First-principles data

In for Si in the film (site 10, with 4 Ti and 3 Si as neighbours) at a contact of amorphous Ti0.50Si0.50 on Si, wide sample 10; r²SCAN (our DFT code, unrelaxed, spin orbit: False); ΔE_seg (bulk reference): -1.50 eV; electron Schottky barrier shift Δφ_Bn: 0.008 eV
P-doped a-Ti0.50Si0.50/Si contact (sample 17, dopant on Si site 7 in the film, coordination 7 Ti + 2 Si); HSE06+SOC; ΔE_seg (bulk reference): -0.95 eV; electron Schottky barrier shift Δφ_Bn: 0.120 eV
S for Ge in plane 5 (site 8, with 1 Ge and 3 Si as neighbours) at a contact of amorphous Ti0.50(Si,Ge)0.50 on Si0.5Ge0.5, wide sample 3; r²SCAN; volume change on adding the dopant: 2.62 Å^3; residual ΔE after dopant removal: 0.00054 eV; magnitude of the residual volume change after removing the dopant: 0.17 Å^3
O* on the Rh monolayer of Rh/Ir/Ag(111) with +2% applied strain; BEEF-vdW (VASP, free layers: 3, k points: 12, layers: 6); O adatom adsorption energy (1/4 ML): -2.36 eV; incremental adsorption energy of O from 1/4 to 1/2 ML coverage: -1.75 eV
O adsorbed on monolayer Rh on Ir(111) after exposure to 30 L of O2 at 200 K; the mean of r²SCAN and BEEF-vdW; chemisorption energy of the last oxygen atoms added: -1.51 eV; average O adsorption energy: -1.73 eV
Si jump along O–Si(IV)–O around site 30 (127° and 132° Si–O–Si angles) in structural model A of a-SiO2; HSE06 (CP2K, on a learned potential's structure); ΔE of the hop: 1.38 eV
B migration along Si²⁺-O-Si⁴⁺ at the Si(001)/SiO2 interface (model B, across site 21, Si-O-Si angle 150°); HSE06 (CP2K, on relaxed structures, auxiliary basis: admm-tzp, mesh: 1, relaxer: hse06, test path: True); activation barrier E_a for the diffusion jump: 0.53 eV
atomic oxygen on a -2% strained Hf(0001) surface; RPA (VASP, free layers: 3, layers: 6); differential E_ad of O (θ from 1/2 to 1 ML): -5.10 eV
Σ19(331) boundary in copper; PET-MAD (a learned potential, grain ang: 24, relaxed ang: 16); grain boundary excess energy: 0.907 J m-2; excess volume per unit area: 0.223 angstrom
O on Ta(110) exposed to 30 L O2 at 400 K; BEEF-vdW (VASP); chemisorption energy of the last oxygen atoms added: -3.61 eV; average O adsorption energy: -4.33 eV
Sb substituting for Si in the amorphous Ti0.50(Si,Ge)0.50 film of a contact to Si0.5Ge0.5 (sample 2, site 3, 7 Ti and 2 Si neighbors); HSE06+SOC; ΔE_seg (bulk reference): -0.82 eV; electron Schottky barrier shift Δφ_Bn: 0.025 eV
oxygen on Pd(111), after 3 L of O2 at 350 K; kinetic Monte Carlo on BEEF-vdW (VASP); O coverage: 0.00 ML
Sb in a void on the film side of the a-Ti0.50Si0.50/Si interface (wide sample 7, site 2, coordinated by 3 Ti and 6 Si); HSE06+SOC; ΔE_seg (bulk reference): -0.62 eV; electron Schottky barrier shift Δφ_Bn: 0.055 eV
Si-site B at the junction of amorphous Ti0.50(Si,Ge)0.50 with Si0.5Ge0.5 (sample no. 13, layer 2, site no. 1, local environment: 1 Ge, 3 Si); r²SCAN (our DFT code, on VASP's structure); ΔE_seg (bulk reference): -0.19 eV; electron Schottky barrier shift Δφ_Bn: 0.130 eV
oxygen on Fe(110) at +2% strain; the mean of r²SCAN and BEEF-vdW; O adatom adsorption energy (1/4 ML): -3.45 eV; incremental adsorption energy of O from 1/4 to 1/2 ML coverage: -2.37 eV; differential E_ad of O (θ from 1/2 to 1 ML): -1.43 eV; work function shift at 1/4 ML coverage: 0.56 eV; ν_⊥(O) at 1/4 ML: 465 cm^-1; energy of interchanging the first and second layers of the O-covered surface: 0.00 eV/atom
Cu Σ3(110) twist GB (form 2) with S_i (site 3) + Cu vacancy (tight site); r²SCAN (VASP, on a learned potential's structure, cutoff ev: 450, mesh ang: 32); segregation energy per defect: -0.9 eV
B-doped a-Ti0.50Si0.50/Si contact (sample 26, dopant on Si site 2 in plane 3, with 4 Si neighbors); r²SCAN (our DFT code, unrelaxed); ΔE_seg (bulk reference): -0.95 eV; electron Schottky barrier shift Δφ_Bn: 0.343 eV
Σ11(332) grain boundary in iridium with chlorine replacing the host atoms at the most spacious and most crowded sites; r²SCAN (our DFT code, on a learned potential's structure, mesh ang: 24, spin orbit: True); segregation energy per defect: -2.63 eV
O/Re/Ir/Re(0001) at -1% strain; r²SCAN (our DFT code, free layers: 2, k points: 12, layers: 4); O adatom adsorption energy (1/4 ML): -3.71 eV; ν_⊥(O) at 1/4 ML: 536 cm^-1
atomic oxygen on a +0.5% strained Os(0001) surface; RPA (GPAW, free layers: 2, layers: 4); differential E_ad of O (θ from 1/2 to 1 ML): -1.56 eV
a (11-21) grain boundary in Ru with C in hole 2; r²SCAN (our DFT code, on a learned potential's structure, mesh ang: 32); segregation energy per defect: -0.53 eV; grain boundary excess energy: 0.63 J m-2
arsenic diffusion along the Si³⁺–O–Si⁴⁺ bridge (no. 4, bond angle 129°) in SiO2/Si(110) interface model A; HSE06 (VASP, on relaxed structures, fock grid: Normal, force limit: 0.015, mesh: 3); activation barrier E_a for the diffusion jump: 0.56 eV
Σ17(410) copper grain boundary with oxygen replacing the host atom at the roomy site; r²SCAN (our DFT code, on a learned potential's structure, mesh ang: 31.5); segregation energy per defect: -0.98 eV
the insertion of P(NH2) into H3Si-SiH3; MP2 (Psi4, basis: jun-cc-pV(Q+d)Z); singlet–triplet gap of the inserting species: -8.71 kJ mol⁻¹
O/Ag/Au/Ag(111) at -4% strain; the mean of r²SCAN and BEEF-vdW; O adatom adsorption energy (1/4 ML): -0.29 eV; work function shift at 1/4 ML coverage: 1.57 eV; energy of interchanging the first and second layers of the O-covered surface: 0.15 eV/atom
Σ3(112) grain boundary of iridium with solute F in interstice 1; r²SCAN (CP2K, on a learned potential's structure, mesh ang: 45, transmission mesh ang: 260); specific resistance AR: 0.767 fΩ m²
phosphorus dopant occupying silicon site 3 (surrounded by 4 Si) in atomic plane 5 of wide sample 4 of an amorphous Ti0.50(Si,Ge)0.50 contact to Si0.5Ge0.5; r²SCAN (VASP, unrelaxed, cells: 2); ΔE_seg (bulk reference): -0.5 eV; electron Schottky barrier shift Δφ_Bn: -0.350 eV
Si(110)/SiO2 interfacial S hopping (path Ge–Si¹⁺–O, Ge replacing Si⁰, model C, entry 45, r(Si–Si) = 2.39 Å, θ(Si–O–Si) = 141°); r²SCAN (VASP, on a learned potential's structure, mesh: 4, spin orbit: False); formation energy referenced to the atom in crystalline Si: -0.43 eV
reaction in which Ga(CH3) inserts into the bond between H3Si and OCH3; ωB97M-V (PySCF, def2-TZVPD, basis: jun-cc-pV(T+d)Z); ΔE of reaction: -42.63 kJ mol⁻¹
O on W(110) exposed to 3 L O2 at 300 K; the mean of r²SCAN and BEEF-vdW; chemisorption energy of the last oxygen atoms added: -4.08 eV; average O adsorption energy: -4.08 eV
Ru (20-23) GB containing a vacancy at its loose site; LDA (CP2K, on a learned potential's structure, grid ry: 600, mesh ang: 28, transmission mesh ang: 130); specific resistance AR: 0.652 fΩ m²
Σ9(221) Rh with C_i at GB site 1; r²SCAN (our DFT code, on a learned potential's structure, mesh ang: 32); segregation energy per defect: -0.0300 eV